Simulation summary

## SiH2(NEt2)2 adsorbed on bare GaAs(110), coverage 0.55 per nm², intact
r2SCAN+rVV10 results
shortest adsorbate–surface N–Ga distance: 2.19 Å
largest change in Si–N bond distance upon adsorption: 0.105 Å
largest change in C–N bond distance upon adsorption: 0.038 Å
largest change in Si–H bond distance upon adsorption: -0.021 Å

## Al3Ir in No. 194, free-standing (0001) slab, 1.16 nm thick,, conduction along [11-20] at 300 K, slab of 9 atomic layers cleaved to leave Al 1.32 Å above the underlying Al/Ir plane on each face
PBEsol on rescaled r2SCAN geometries results
remark: not checked against measurements
width-normalised ballistic conductance for a chemical potential shift of -0.2 eV: 6.93 G₀/nm
width-normalised ballistic conductance for a chemical potential shift of -0.1 eV: 6.56 G₀/nm
width-normalised ballistic conductance for a chemical potential shift of +0.1 eV: 5.46 G₀/nm
width-normalised ballistic conductance for a chemical potential shift of +0.2 eV: 5.59 G₀/nm

## ScCp3 adsorbed on Al/Sc-terminated Al3Sc(111) precovered with 6.9 H per nm², 2.03 nm² surface supercell
optB88-vdW//rev-vdW-DF2 results
remark: the same calculation in rev-vdW-DF2 missed its lab check on clean surfaces; the surface itself rearranges; the search may have missed a lower arrangement of the layer
adsorption energy E_ads (negative = bound): -1.10 eV
shift in adsorption energy vs. the clean surface (positive if weaker): 0.41 eV

## H adsorbed as a single atom on CoAl(110) with Al/Co termination and 3.3 N(CH3)2 units per nm² preadsorbed, 0.91 nm² surface supercell
rev-vdW-DF2 results
shortest H-Co distance (adsorbate H, surface Co): 1.69 Å

## bare Co(0001), reaction SiH2* → SiH* + H* (further dissociation; following SiH4 → SiH3* + H* and then SiH3* → SiH2* + H*; the grafted Si is bonded to three Co of the surface), 0.84 nm² cell
r2SCAN+rVV10 results
remark: not checked against measurements
activation energy Ea: 0.03 eV
activation energy of the reverse reaction: 0.23 eV

## CuCl (110), reaction Cu* + Cl* + 2 CO(g) → Cu vacancy + CuCl(CO)2(g) at a top Cu atom (originally bonded to 3 Cl), surface unit cell of 1.60 nm²
r2SCAN+rVV10 results
remark: not checked against measurements; the whole slab distorted, so it may not be the real surface
total reaction energy per atom removed: 0.15 eV

## V_Ga near the Si3N4/Al0.25Ga0.75N interface on the polar faces of Al0.25Ga0.75N, 3.2 Å into the Al0.25Ga0.75N from interface 1, the metal face, (0001), of Al0.25Ga0.75N against Si3N4, site bonded to 4 N
TASK results
remark: one site in one model; the defect moves or rebonds away from this site; includes a wider rearrangement of the stack; a broken-symmetry spin state; the same calculation in HSE06 missed its lab check
effective correlation energy U_eff at charge state +2: -0.84 eV
effective correlation energy U_eff at charge state +1: 0.50 eV

## monoclinic HfO2, defect pair of Hf-site Ti and a H interstitial defect (Ti_{Hf}–H_{i}), charge 0, C1 symmetry, local vibrational mode: the 2nd highest of 3, a bend or wag of H across its bond to O
HSE06 at r2SCAN's lattice results
harmonic vibrational frequency: 988 1/cm

## gaseous Mg(NH2)(NEt2), name: amido(diethylamido)magnesium
G0W0@ωB97X-D3(BJ)//ωB97X-D3(BJ) results
remark: not checked against measurements
IE of occupied level 20, numbered from the top with degenerate levels merged: 26.8 eV

## LaCl3 (10-10), reaction LaH2* + Cl* → La vacancy + LaH2Cl(g) at a top La atom (originally bonded to 8 Cl), surface unit cell of 1.96 nm²
r2SCAN+rVV10 results
remark: not checked against measurements
energy to desorb the etch product: 5.27 eV

## cubic GaSb, defect pair of a H interstitial defect and a H interstitial defect (H_{i}–H_{i}), charge 0, C1 but nearly Cs symmetry, local vibrational mode: the 4th highest of 4, mainly a rattling of the whole H2 molecule
r2SCAN results
harmonic vibrational frequency: 580 1/cm
harmonic vibrational frequency of the doubly deuterated defect (both H → D): 413 1/cm

## ZrN in Fm-3m, randomly placed S atoms on N sites, 2.9 per 100 lattice sites, or 6% of the N sites, atoms at rest, averaged over directions
LDA + Kubo-Greenwood on PBEsol geometries results
residual resistivity ρ0: 9.1 uOhm cm
specific residual resistivity of the defects ρ0/c: 3.2 μΩ cm per % of sites

## diamond (Fd-3m) with As on 1.56% of the C sites (2.8×10²¹ cm⁻³), periodic array of neutral dopants, at the undoped r2SCAN lattice, no spin-orbit coupling
LAK on r2SCAN geometries results
remark: the same calculation in HSE06 missed its lab check; the Fermi level is uncertain
EF − EV: 4.918 eV

## OH_ad on the molybdenum (321) facet already bearing Cp ligands at a surface density of 2.4 nm⁻², 1.67 nm² surface supercell
rev-vdW-DF2 results
remark: this method missed its lab check on clean surfaces; the layer rearranges into a lower form than its reference
formation energy referenced to gas-phase H2O and H2: -1.60 eV

## the reaction SiH4* → SiH3* + H* on Si-terminated NiSi2(111) precovered with 5.2 CH2CHCH2 per nm², 1.15 nm² cell
harmonic transition-state theory on rev-vdW-DF2 results
remark: this method missed its lab check on clean surfaces' barriers; the surface itself rearranges; the layer has a lower arrangement that the search missed; the search may have missed a lower arrangement of the layer
log10 kf(200 °C) in s⁻¹: -4.1
log10 kf(300 °C) in s⁻¹: -1.6
log10 kf(400 °C) in s⁻¹: 0.1
log10(k_rev/s⁻¹) at 300 °C, per site at unit coverages: -3.6

## In-Zn-O in the amorphous phase (In:Zn at. ratio 1:1), O atom (bonded to 2 In and 2 Zn; 2.76 Å from the defect) at an O vacancy with one H 3.6 Å away (charge -1; as H on metal; the missing O was bonded to 1 In and 3 Zn; the metals nearest to the vacant site are In at 2.0 Å, Zn at 2.1 Å, In at 2.4 Å, In at 2.6 Å and Zn at 3.1 Å)
r2SCAN results
remark: such values missed their lab check; a learned potential made the glass; it may ionize in a larger cell; metals trap two of the electrons, and in HSE06 such forms are almost never as stable as charge +1
oxygen-17 quadrupolar coupling C_Q: 3.21 MHz
EFG tensor asymmetry: 0.39

## Cl-doped ZnTe (F-43m, 5.6×10²⁰ cm⁻³, 3.12% of Te sites substituted), neutral dopants periodically arranged on sites of -43m symmetry, undoped lattice constants from r2SCAN+rVV10
r2SCAN results
remark: not checked against measurements
mean Cl nearest-neighbour bond length: 2.618 Å
off-centre displacement of chlorine: 0.00 Å
mean undoped-host bond length at the substitution site: 2.633 Å

## regular Zn atom (as a self-trapping site) near the interface of amorphous HfO2 on amorphous InGaZn4O7, 4.4 Å into the amorphous InGaZn4O7 from interface 2, at a site bonded to 4 O, Fermi level at the VBM of amorphous InGaZn4O7
r2SCAN results
remark: one site in one model; not checked against measurements
relative formation energy at q = 0, referenced to the neutral site as built: 0.00 eV

## Si–N bond-breaking reaction with two HF in aqueous etching of SiCN, modeled by the Si(CH3)3-NHSiH3 cluster, 3 extra explicit H2O, [preassociated etchant] = 1 M, associative mechanism
r2SCAN-D4/SMD//B3LYP-D4 results
remark: this method missed its lab check
free energy of the pre-reaction complex with respect to the isolated reactants at 25 °C: 12.5 kJ/mol
ΔG at 25 °C from the separated reactants to the first transition state (Si–F bond formation with hydrogen transfer): 37.0 kJ/mol
free energy ΔG of the reaction intermediate referenced to infinitely separated reactants (adduct, 25 °C): 18.5 kJ/mol
ΔG of the product complex vs. separated reactants (25 °C): -36.7 kJ/mol

## CoSi2 in No. 225, random distribution of Rh on the Co sublattice, 2.9 defects per 100 lattice sites, i.e. 9% of the Co sublattice
PBEsol results
g(EF), electronic density of states per atom at the Fermi level: 0.32 states/(eV atom)

## H/Si(110) at 1 ML on top Si sites, with an excess of 9.6 H per nm², recoil ejection of SiH3 from the surface, SiH3 group with 1 Si–Si back-bond and its Si at 2.44 Å below the outermost atom, launched as a whole along the outward normal, 1.25 nm² surface cell, T = 0 K
HSE06 on r2SCAN geometries results
remark: the same calculation in r2SCAN missed its lab check on differences between elements' cohesive energies
unrelaxed removal energy of neutral SiH3 (all atoms fixed): 3.19 eV

## the reaction Ti(CH3)2Cp2(g) + 2 (CH3)3CNH2(g) → Ti(s) + 2 CpH(g) + 2 CH3C(CH3)NH(g) + 4 CH3(g)
CCSD(T) with measured sublimation enthalpies results
heat of reaction at 298 K (ΔH): 10.87 eV

## gaseous HfI(NMe2), name: (dimethylamido)iodohafnium
binary-encounter-Bethe (BEB) theory on G0W0 levels//ωB97X-D3(BJ) results
remark: not checked against measurements
rate coefficient for ionization by electron impact (Maxwell–Boltzmann distribution, k_BT_e = 2 eV): 2.3e-15 m³/s
rate coefficient for ionization by electron impact (Maxwell–Boltzmann distribution, k_BT_e = 3 eV): 1.1e-14 m³/s
rate coefficient for ionization by electron impact (Maxwell–Boltzmann distribution, k_BT_e = 5 eV): 5e-14 m³/s
rate coefficient for ionization by electron impact (Maxwell–Boltzmann distribution, k_BT_e = 10 eV): 1.9e-13 m³/s

## OH-terminated α-Al2O3(0001) with 15.3 bridging OH nm⁻², band of the O-H stretch of hydrogen-bonded OH bonded to two Al (one mode per cell) at the reacting site after the step O-H* + SiH3(NSi2H6) → O-SiH3* + disilazane, 1.4 nm² supercell
rev-vdW-DF2 results
remark: the product may have lower forms
mean length of the bonds involved in the stretch: 0.971 Å